DFT results

Formula  Space group  Functional  Largest shear thickness coupling k2 [%]  Largest clamped film e31f [C/m²]  Largest harvesting figure [GPa]
rubidium lead oxide Rb2PbO3  Cmc21, orthorhombic  DFT (r2SCAN)  7.9  0.66  4.0